Computed values

CsCdSnCl5 (C2/c, monoclinic), 119Sn Mössbauer spectrum; r²SCAN+rVV10; isomer shift against CaSnO3 or SnO2 (Sn): 4.35 mm/s; quadrupole splitting (Sn): 0.78 mm/s; field gradient Vzz (Sn): -9.37 ×10²¹ V/m²; field gradient's asymmetry (Sn): 0.19
La12Ni2Ir5 (C2/m); r2SCAN; computed band gap: 0.00 eV